Q: What does DFT (r2SCAN) give for Bi2SnS4 (Pnma)?
A: The atomic volume is 25 Å3/atom.

Task: estimate the r²SCAN+U result for tetragonal BaCu10O6 (P42212).
Answer: magnetic moment per atom 0.0 μB per atom

Task: estimate the DFT (r2SCAN) result for cubic MoRe2Ti (Fm-3m).
Answer: magnetic moment per atom 0.0 μB per atom

Q: What does hybrid DFT (HSE06) give for trigonal CaMg2Sb2 (P-3m1)?
A: The magnetic moment per atom is 0.0 μB per atom.

Task: estimate the DFT (r2SCAN) result for orthorhombic AsGe (Pbam) (temperature: 300).
Answer: lattice thermal conductivity κL in the c direction at 300 K from the phonon BTE with the r2SCAN functional 33.45 W/(m K)

Q: What does r²SCANh give for orthorhombic F2KNbO2 (Pbcm)?
A: The calculated minimum vertical gap between the valence and conduction bands is 3.82 eV, the calculated E_gap with SO coupling is 3.78 eV, the mass density is 3.61 g/cm^3 and the ΔE vs. competing phases is 26 meV atom⁻¹.

Q: What does DFT (r2SCAN) give for monoclinic Ag2O2Zn (C2/c)?
A: The phonon thermal conductivity κph in the direction where it is highest, from the Boltzmann equation with r2SCAN at 300 K is 4.81 W/(m K).

Task: estimate the r²SCAN+rVV10 result for a (20-1)-oriented surface of monoclinic As3PSn2Zn2 (C2) (remark: may be polar).
Answer: surface formation energy 1.0 J m⁻²

Q: What does DFT (r2SCAN) give for monoclinic F4MoTl (P21/c)?
A: The maximum local magnetic moment is 1.18 μ_B, the Js is 0.00 T and the E(lowest non-FM order) − E(FM) is -147 meV per magnetic atom.

Task: estimate the hybrid DFT (HSE06) result for orthorhombic CuNbRb2Te4 (Pca21).
Answer: calculated minimum vertical gap between the valence and conduction bands 1.87 eV and calculated E_gap with SO coupling 1.73 eV

Q: What does r²SCAN+rVV10 give for rhombohedral As2Te2W (R3m)?
A: The E_form is 0.0 eV/atom.

Q: What does Boltzmann transport at a constant relaxation time (r²SCAN's bands fitted to HSE06's, with spin-orbit coupling) give for rhombohedral In7KS14Tl6 (R-3) (temperature: 600, bands: hse06, doping: 19)?
A: The CRTA Seebeck coefficient α at nh = 10¹⁹ cm⁻³ and T = 600 K is 361 μV K⁻¹, the hole conductivity effective mass at 600 K and a carrier concentration of 10¹⁹ cm⁻³ is 0.52 m_0, the Nv*K* for 10¹⁹ holes/cm³ at T = 600 K is 2.0, the p-type PF_max (600 K, τ = 10 fs) is 15.1 μW/(cm K²), the doping-optimized p-type power factor along the most favorable axis at 600 K for a 10 fs scattering time is 30.9 μW/(cm K²) and the p-type power factor anisotropy at 600 K (best-axis peak over worst-axis value at the same doping) is 4.3.

Q: What does PBEsol, with HSE06's band energies give for trigonal BaP2Zn2 (P-3m1) (carriers: electrons)?
A: The acoustic phonon contribution to electron resistivity (to the nearest 5%) is 10 % and the HSE06 electron DOS effective mass is 2.11 m_0.

Q: What does DFT (r2SCAN) give for LuBiCl6 (C2)?
A: The E_form is -1.9 eV/atom.

Task: estimate the DFT (r2SCAN) result for Ca2ZrN2 (P-3m1).
Answer: mass density 3.82 g/cm^3, ΔE vs. competing phases 57 meV atom⁻¹, E_coh per atom 5.24 eV/atom and density of states at the Fermi energy 0.34 per eV per atom

Q: What does DFT (r2SCAN) give for monoclinic CaMgN (C2/m)?
A: The mass density is 2.15 g/cm^3, the ΔE vs. competing phases is 69 meV atom⁻¹, the E_coh per atom is 3.65 eV/atom and the density of states at the Fermi energy is 0.23 per eV per atom.

Task: estimate the DFT (PBEsol) result for cubic CaH6Ni2Y (Fm-3m).
Answer: E_form -0.6 eV/atom

Q: What does hybrid DFT (HSE06) give for Li2HfTiIr2GeSi (P-4m2)?
A: The calculated bandgap is 1.7 eV.

Task: estimate the DFT (r2SCAN) result for orthorhombic CaO6Pt2Zn (Cmmm).
Answer: mass density 8.35 g/cm^3, ΔE vs. competing phases 87 meV atom⁻¹ and E_coh per atom 4.54 eV/atom

Task: estimate the perturbation theory (r²SCAN) result for tetragonal AlAuTe2 (I-42d) (temperature: 600, bands: hse06, carriers: electrons, doping: 19).
Answer: optical dielectric constant (AMSET input) 10.4

Task: estimate the DFT (r2SCAN) result for monoclinic AgAs2 (P21/c).
Answer: clamped-ion dielectric constant ε∞ for polaron modeling 16.23

Q: What does DFT (r2SCAN) give for a (100)-oriented surface of cubic CoSbTh (F-43m) (no spin)?
A: The surface formation energy is 1.1 J m⁻².

Q: What does r²SCAN+rVV10 give for trigonal RhSb2Ta9 (P-3c1)?
A: The magnetic moment per atom is 0.0 μB per atom.

Q: What does DFT (PBEsol) give for a (102)-oriented surface of tetragonal NbRu2Ti (P4/mmm)?
A: The surface formation energy is 2.4 J m⁻².